Compound & Method & Remark & Result \\
\hline
reaction cyclo[CH2CH2CH2CH2CH2CH2]* → cyclo[CH2CH2CH2CH2CH2CH]* + H* on Mo/N-terminated β-Mo2N(001) & rev-vdW-DF2 & this method missed its lab check & intrinsic activation energy of the surface step, from the adsorbed reactant 0.70 eV; apparent activation barrier, referenced to the gas-phase reactant 0.02 eV \\
dissociation of adsorbed TiBr$_{4}$ into TiBr$_{3}$* and Br* on Si-terminated C54 TiSi$_{2}$(111) & RPBE//rev-vdW-DF2 & the reactant is unbound in this method, so this means little & intrinsic activation energy of the surface step, from the adsorbed reactant 0.14 eV \\